DFT results

[r2SCAN+rVV10] cesium vanadium iodide (CsVI3) (Pm-3m): density = 5.01 g/cm³, energy above competing phases = 93 meV/atom, cohesive energy = 3.18 eV/atom
[r2SCAN+rVV10] potassium barium tin antimonide (KBa3SnSb) (Pmc21): density = 4.49 g/cm³, energy above competing phases = 34 meV/atom, cohesive energy = 3.18 eV/atom